[HSE06 on r2SCAN+rVV10 geometries] Y_Hf at the 180° domain wall on (010) in polar orthorhombic Hf₀.₅Zr₀.₅O₂ (space group Pca2_1), with the tetragonal pattern kept and the polar layers in register, cations ordered in planes that alternate along c, at -2% biaxial strain across the polar axis, charge -1, defect at (0, 0, 0) of the non-polar parent's cell, one defect per 53 Å² of wall, wall moving with oxygen staying in its cation tetrahedron (remark: not checked against measurements): Eb of the pristine domain wall (same wall area) = 0.098 eV
[PBEsol on r2SCAN+rVV10 geometries] a proton bound to O at the 180° domain wall on (11-20) in R3c LiTaO3, the Y wall, charge +1, defect at (0.625, 0.875, 0.25) of the non-polar parent's rhombohedral cell, one defect per 81 Å² of wall (remark: not checked against measurements): Eb of the pristine domain wall (same wall area) = 0.105 eV